First-principles data

r²SCAN run on monoclinic Hf3Ta2Ge3C (space group C2/m) finished: E_f = -0.74 eV per atom
r²SCAN+rVV10 run on triclinic Rb3CuCl5 (space group P-1) finished: E_f = -1.75 eV per atom
r²SCAN run on orthorhombic Rh5Si3 (space group Pbam) finished: E_f = -0.78 eV per atom
HSEsol run on Ra2SbI (space group Fm-3m) finished: E_f = -1.42 eV per atom
r²SCAN run on tetragonal Ta2O5 (space group I4_1/amd) finished: E_f = -3.09 eV per atom; vs lab value: Ta2O5 (phase not stated): formation enthalpy = -488.8 kcal/mol (298 K, combustion calorimetry)
r²SCAN+D3 run on tetragonal Zr2AgH2 (space group I4/mmm) finished: E_f = -0.36 eV per atom
GGA-PBE run on tetragonal LaMn2Al2B (space group P4/mmm), without spin polarization finished: E_f = -0.29 eV per atom
r²SCAN+rVV10 run on La2CuAuSe4 (space group Pma2) finished: E_f = -1.50 eV per atom